[MVS] EuBrI (Pnma), neutral I vacancy, 24-atom cell: net magnetic moment of the simulation cell (spin only) = 55 Bohr magnetons, largest local magnetic moment (spin contribution) = 6.666 Bohr magnetons
[r2SCAN+rVV10] NiSnF6 (R-3), In substituting for Sn, 1 in 4: net magnetic moment of the simulation cell (spin only) = 9 Bohr magnetons, largest local magnetic moment (spin contribution) = 1.938 Bohr magnetons
[HSEsol] trigonal CsRhSe2 (P-3m1), neutral cesium vacancy (V_Cs), supercell of 36 atoms (remark: doubtful): net magnetic moment of the simulation cell (spin only) = 1 Bohr magnetons
[r2SCAN] Rb2ScAgF6 (Fm-3m), neutral Rb vacancy, 30-atom cell (remark: doubtful: two programs disagree under PBEsol): net magnetic moment of the simulation cell (spin only) = 1.005 Bohr magnetons
[PBEsol] cubic NaSrAs (F-43m), neutral strontium vacancy (V_Sr), supercell of 24 atoms: net magnetic moment of the simulation cell (spin only) = 2 Bohr magnetons, largest local magnetic moment (spin contribution) = 0.317 Bohr magnetons
[r2SCAN] cubic Rb2LiInF6 (Fm-3m), neutral indium vacancy (V_In), supercell of 40 atoms: net magnetic moment of the simulation cell (spin only) = 3 Bohr magnetons, largest local magnetic moment (spin contribution) = 0.378 Bohr magnetons
[optB88-vdW] B2 MnPd (Pm-3m), Re substituting for Mn, 1 in 16 (remark: doubtful): net magnetic moment of the simulation cell (spin only) = 1.457 Bohr magnetons
[r2SCAN] monoclinic LaScTl2Se4 (P2/m), zinc-on-thallium substitution (Zn_Tl) (site 2 of 2), 1/8 substitution: net magnetic moment of the simulation cell (spin only) = 1 Bohr magnetons, largest local magnetic moment (spin contribution) = 0.256 Bohr magnetons
[PBEsol] Sb2Se2Te (R3m), Re substituting for Sb (next to 6 Se), 7.14% Re: net magnetic moment of the simulation cell (spin only) = 2 Bohr magnetons, largest local magnetic moment (spin contribution) = 1.407 Bohr magnetons
[r2SCAN+D3(BJ)-ATM] fergusonite lutetium niobate, phosphorus-on-oxygen substitution (P_O) (3-fold site), 1/16 substitution: net magnetic moment of the simulation cell (spin only) = 1 Bohr magnetons, largest local magnetic moment (spin contribution) = 0.407 Bohr magnetons
[r2SCAN] rhombohedral Al5P2As2Sb (R3m), silicon-on-phosphorus substitution (Si_P) (site 1 of 2), 1/8 substitution (remark: doubtful: the moment doesn't fit the electron count, so bands are partly filled on this k-mesh): net magnetic moment of the simulation cell (spin only) = 0.556 Bohr magnetons, largest local magnetic moment (spin contribution) = 0.061 Bohr magnetons
[HSE06] TaCo4Ag (F-43m), neutral Ag-on-Co antisite, 24-atom cell (remark: doubtful): net magnetic moment of the simulation cell (spin only) = 23.5 Bohr magnetons
[PBEsol+SOC] Rb2Sb2Al2O7 (P-3m1), H substituting for O (5-fold site), 1 in 14: net magnetic moment of the simulation cell (spin only) = 0.999 Bohr magnetons, largest local magnetic moment (spin contribution) = 0.279 Bohr magnetons, max. abs. orbital moment on a single atom = 0.014 Bohr magnetons
[BEEF-vdW] ε-indium monoselenide (P-6m2), chromium-on-indium substitution (Cr_In) (site 1 of 2), with 6.25% chromium: net magnetic moment of the simulation cell (spin only) = 2.99 Bohr magnetons, largest local magnetic moment (spin contribution) = 3.192 Bohr magnetons
[r2SCAN+rVV10] Ga4VO8 (C2/m), Sn substituting for Ga (4-fold site), 1 in 8: net magnetic moment of the simulation cell (spin only) = 3 Bohr magnetons, largest local magnetic moment (spin contribution) = 1.270 Bohr magnetons
[PBEsol] orthorhombic Sr3VN3 (Cmcm), neutral nitrogen self-interstitial (N_i), supercell of 28 atoms: net magnetic moment of the simulation cell (spin only) = 1 Bohr magnetons
[r2SCAN+rVV10] La3MnGaS7 (P63), P substituting for S (site 1 of 3), 1 in 14 (remark: not the ground state): net magnetic moment of the simulation cell (spin only) = 9 Bohr magnetons, largest local magnetic moment (spin contribution) = 4.216 Bohr magnetons
[r2SCAN+D3(BJ)] CuAu-type copper indium sulfide, titanium-on-indium substitution (Ti_In), 1/8 substitution: net magnetic moment of the simulation cell (spin only) = 1 Bohr magnetons, largest local magnetic moment (spin contribution) = 0.782 Bohr magnetons
[PBEsol] wolframite-type scandium niobate (P2/c), indium-on-niobium substitution (In_Nb), 1/4 substitution: net magnetic moment of the simulation cell (spin only) = 2 Bohr magnetons, largest local magnetic moment (spin contribution) = 0.298 Bohr magnetons
[HSE06] rhombohedral In4Ga3Sb7 (R3), neutral antimony vacancy (V_Sb) (site 1 of 3), supercell of 28 atoms (remark: doubtful): net magnetic moment of the simulation cell (spin only) = 0.250 Bohr magnetons, largest local magnetic moment (spin contribution) = 0.044 Bohr magnetons
[PBE0-1/3] InAl4BAs6 (P3m1), Ge substituting for As (site 4 of 6), 1 in 24 (remark: doubtful): net magnetic moment of the simulation cell (spin only) = 0.000 Bohr magnetons, largest local magnetic moment (spin contribution) = 0.000 Bohr magnetons
[PBEsol] cubic CoCuAl (F-43m), zinc-on-copper substitution (Zn_Cu), 1/8 substitution (remark: doubtful): net magnetic moment of the simulation cell (spin only) = 0.546 Bohr magnetons, largest local magnetic moment (spin contribution) = 0.404 Bohr magnetons
[PBEsol] monoclinic BaSrTiSe4 (P21/m), niobium-on-titanium substitution (Nb_Ti), 1/4 substitution: net magnetic moment of the simulation cell (spin only) = 1 Bohr magnetons, largest local magnetic moment (spin contribution) = 0.414 Bohr magnetons
[rVV10] In8Te3Se3S2 (Pm), neutral S-on-In antisite (site 8 of 8), 32-atom cell: net magnetic moment of the simulation cell (spin only) = 0.925 Bohr magnetons, largest local magnetic moment (spin contribution) = 0.299 Bohr magnetons
[optB88-vdW] tetragonal Ag5InF8 (I-4), neutral fluorine self-interstitial (F_i), supercell of 28 atoms (remark: doubtful): net magnetic moment of the simulation cell (spin only) = 0.000 Bohr magnetons, largest local magnetic moment (spin contribution) = 0.001 Bohr magnetons
[PBEsol] monoclinic Mg2Cd2Se3Te (C2), copper-on-cadmium substitution (Cu_Cd), with 12.5% copper (remark: doubtful: the moment doesn't fit the electron count, so bands are partly filled on this k-mesh): net magnetic moment of the simulation cell (spin only) = 0.725 Bohr magnetons, largest local magnetic moment (spin contribution) = 0.206 Bohr magnetons
[vdW-DF2] orthorhombic SrBi2S4 (Cmcm), arsenic-on-sulfur substitution (As_S) (next to 4 Bi), with 6.25% arsenic: net magnetic moment of the simulation cell (spin only) = 1 Bohr magnetons, largest local magnetic moment (spin contribution) = 0.604 Bohr magnetons
[r2SCAN] Rb2KNbO4 (I-42m), Ca substituting for K, 1 in 4 (remark: doubtful: the moment doesn't fit the electron count, so bands are partly filled on this k-mesh): net magnetic moment of the simulation cell (spin only) = 0.778 Bohr magnetons, largest local magnetic moment (spin contribution) = 0.074 Bohr magnetons
[vdW-DF-C09] orthorhombic scandium vanadate (ScVO4) (Cmcm), hafnium-on-vanadium substitution (Hf_V), 1/6 substitution: net magnetic moment of the simulation cell (spin only) = 1 Bohr magnetons, largest local magnetic moment (spin contribution) = 0.274 Bohr magnetons
[PBEsol] cubic perovskite strontium metasilicate, gold-on-silicon substitution (Au_Si), 1/8 substitution: net magnetic moment of the simulation cell (spin only) = 1 Bohr magnetons, largest local magnetic moment (spin contribution) = 0.470 Bohr magnetons
[r2SCAN+D3(BJ)] post-titanite CaGe2O5, indium-on-germanium substitution (In_Ge) (6-fold site), 1/8 substitution: net magnetic moment of the simulation cell (spin only) = 1 Bohr magnetons, largest local magnetic moment (spin contribution) = 0.240 Bohr magnetons
[LDA] Mg2Cd3S4Te (I-4m2), Au substituting for Cd (next to 4 S), 1 in 15 (remark: doubtful: the moment doesn't fit the electron count, so bands are partly filled on this k-mesh): net magnetic moment of the simulation cell (spin only) = 0.848 Bohr magnetons, largest local magnetic moment (spin contribution) = 0.129 Bohr magnetons